Computed values

When the point defect Ti_Hf in trigonal CHfTeZr [P-3m1, trigonal] (site fraction 1/8) is calculated with DFT (r2SCAN), the a is 3.532 angstrom, the lattice parameter c is 13.15 angstrom, the ⟨d_NN⟩ (dopant site, 3-fold coordination) is 2.294 angstrom and the relative variation of the volume per atom is -0.725 %.

When the point defect Al_Fe in monoclinic B2FeO4 [C2/c, monoclinic] (site fraction 1/4) is calculated with DFT (r2SCAN) (remark: not the ground state), the a is 9.526 angstrom, the unit-cell parameter b is 5.486 angstrom, the lattice parameter c is 4.420 angstrom, the ⟨d_NN⟩ (dopant site, 6-fold coordination) is 2.047 angstrom and the relative variation of the volume per atom is -1.429 %.

When vanadium incorporated on the tantalum sublattice in trirutile NiO6Ta2 (site fraction 1/8) is calculated with DFT (r2SCAN), the a is 4.714 angstrom, the lattice parameter c is 9.021 angstrom, the ⟨d_NN⟩ (dopant site, 6-fold coordination) is 1.915 angstrom and the relative variation of the volume per atom is -1.259 %.

We ran DFT (r2SCAN) on the point defect Fe_Ge in rhombohedral GeIn2NiO6 [R3, rhombohedral] (site fraction 1/4) and found that its a is 5.246 angstrom, its lattice parameter c is 13.77 angstrom, its ⟨d_NN⟩ (dopant site, 6-fold coordination) is 1.992 angstrom and its relative variation of the volume per atom is 0.012 %.

We ran DFT (r2SCAN) on trigonal Ga2Mg3PdY3 [P31m, trigonal] and found that its a is 7.339 angstrom and its lattice parameter c is 4.296 angstrom.

When triclinic Ge6SSe2Te3 [P1, triclinic] is calculated with DFT-PBEsol, the a is 4.021 angstrom, the unit-cell parameter b is 6.956 angstrom and the lattice parameter c is 10.88 angstrom.

When the point defect Y_Pt in MoPt2-type Pt2W (site fraction 1/18) is calculated with DFT (r2SCAN), the a is 2.770 angstrom, the unit-cell parameter b is 3.999 angstrom, the lattice parameter c is 8.411 angstrom, the ⟨d_NN⟩ (dopant site, 12-fold coordination) is 2.849 angstrom and the relative variation of the volume per atom is 2.403 %.

We ran DFT (r2SCAN) on Cd2HgSe2Te [Imm2] and found that its a is 4.455 angstrom, its unit-cell parameter b is 4.460 angstrom and its lattice parameter c is 18.75 angstrom.

We ran DFT (r2SCAN) on Re substituting for Mn (12-fold site) in Mn23C6 [Fm-3m] (1 in 23) (remark: doubtful) and found that its a is 10.49 angstrom, its ⟨d_NN⟩ (dopant site, 12-fold coordination) is 2.512 angstrom and its relative variation of the volume per atom is -0.536 %.

We ran DFT-PBEsol on the point defect N_O (next to 1 Ge) in tetragonal ordered USi0.5Ge0.5O4 [I-4, tetragonal] (6.25% N doping) and found that its a is 5.011 angstrom, its lattice parameter c is 10.95 angstrom, its average distance from the dopant atom to the nearest neighboring atom is 1.801 angstrom and its relative variation of the volume per atom is -0.848 %.

When the point defect Ag_Ta in tetragonal AsTa [I4_1md, tetragonal] (site fraction 1/18) is calculated with DFT (r2SCAN), the a is 3.456 angstrom, the lattice parameter c is 11.73 angstrom, the ⟨d_NN⟩ (dopant site, 6-fold coordination) is 2.690 angstrom and the relative variation of the volume per atom is 0.859 %.

When As substituting for P (site 2 of 4) in SrP3 [C2/m] (1 in 24) is calculated with DFT (r2SCAN), the a is 11.56 angstrom, the unit-cell parameter b is 7.473 angstrom, the lattice parameter c is 8.616 angstrom, the ⟨d_NN⟩ (dopant site, 3-fold coordination) is 2.332 angstrom and the relative variation of the volume per atom is 0.616 %.

We ran DFT (r2SCAN) on the point defect Sb_Bi in a sheet of BiMgZn (site fraction 1/8) and found that its a is 4.741 angstrom, its vertical distance between the top and bottom atoms is 4.673 angstrom, its ⟨d_NN⟩ (dopant site, 7-fold coordination) is 2.967 angstrom and its relative change in area per atom is -0.089 %.

When triclinic CoGaPt [P-1, triclinic] is calculated with DFT (r2SCAN), the a is 3.911 angstrom, the unit-cell parameter b is 4.568 angstrom, the lattice parameter c is 5.169 angstrom, the mass density is 13.10 g/cm3, the average nearest-neighbor distance is 2.563 angstrom and the average bond length from Co to its 12 closest atoms is 2.689 angstrom.

When the point defect Cr_Fe in tetragonal FeGeK2Te4 [I-42m, tetragonal] (site fraction 1/4) is calculated with DFT (r2SCAN), the a is 8.592 angstrom, the lattice parameter c is 7.133 angstrom and the relative variation of the volume per atom is 0.074 %.

We ran hybrid DFT (HSE06) on the point defect Cu_Te (4-fold site) in tetragonal Ga2Te5 [I4/m, tetragonal] (site fraction 1/20) and found that its a is 8.072 angstrom, its lattice parameter c is 6.909 angstrom, its ⟨d_NN⟩ (dopant site, 4-fold coordination) is 2.722 angstrom and its relative variation of the volume per atom is -1.408 %.